LiMg2AlTe4 (space group Pmn21) was studied in r2SCAN+rVV10, where its formation energy equals -0.92 eV/atom.

FeSc4V3O16 (space group P-4m2) was studied in r2SCAN+U, where its formation energy equals -2.81 eV/atom.

EuBi10HfGe12Te36 (space group C2) was studied in r2SCAN+rVV10, where its formation energy equals -0.27 eV/atom.

bismuth platinate pyrochlore was studied in r2SCAN+rVV10, where its formation energy equals -1.03 eV/atom.

Within r2SCAN, LuAlSeS2 (space group R3m) is found to have a formation energy of -1.69 eV/atom.

Within rev-vdW-DF2, NbTeSe (space group P21/m) is found to have a formation energy of -0.65 eV/atom.

ZnAlAsSe (space group R3m) was studied in r2SCAN+rVV10, where its formation energy equals -0.71 eV/atom.

BaLaYSnOS (space group Cmcm) was studied in r2SCAN+rVV10, where its formation energy equals -2.05 eV/atom.

LuBi3O6 (space group P1) was studied in r2SCAN+U, where its formation energy equals -1.97 eV/atom.

Within r2SCAN, Bi12ZnO20 (space group I23) is found to have a formation energy of -1.22 eV/atom.

B2 MnHg was studied in r2SCAN, where its formation energy equals 0.04 eV/atom. In the lab, it shows a formation enthalpy of -1 kcal/mol.

yttrium oxyborate (space group Pnma) was studied in HSE06, where its formation energy equals -3.40 eV/atom.

Within r2SCAN+rVV10, PdSiSe (space group Pca21) is found to have a formation energy of -0.48 eV/atom.

Hf3ZrN4 (space group P63/mmc) was studied in r2SCAN, where its formation energy equals -1.91 eV/atom.

CoNiSi2 (space group P21/m) was studied in r2SCAN, where its formation energy equals -0.45 eV/atom.

Within r2SCAN+U, Ca7BeMn8Te8O48 (space group P1) is found to have a formation energy of -1.99 eV/atom.

ordered Hg0.5Zn0.5O (space group R-3m) was studied in r2SCAN+rVV10, where its formation energy equals -1.01 eV/atom.

Within r2SCAN, KGeTaO5 (space group P-1) is found to have a formation energy of -2.50 eV/atom.

Ta3W8N16 (space group P-3m1) (NM calculation) was studied in r2SCAN, where its formation energy equals -0.38 eV/atom.

Within r2SCAN, Ag3Nb4S8 (space group P63mc) is found to have a formation energy of -1.00 eV/atom.

Within r2SCAN, Hf2BC (space group Cmcm) is found to have a formation energy of -0.94 eV/atom.

Ba6La3Cu6Ta3O25 (space group Cmmm) was studied in r2SCAN+U, where its formation energy equals -2.66 eV/atom.

Within HSE06, Mg5Zn2O7 (space group R-3m) is found to have a formation energy of -2.40 eV/atom.

Na6MgAl4SnO12 (space group C2) was studied in r2SCAN, where its formation energy equals -2.56 eV/atom.